compound	method	minimum adsorbate–surface O–Co distance [angstrom]	adsorbate C–H bond length [angstrom]	adsorbate C–C bond length [angstrom]	adsorbate C–O bond length [angstrom]	adsorbate O–H bond length [angstrom]
CH3CH2OH/Co(0001)	rev-vdW-DF2	2.14	1.10	1.51	1.46	0.98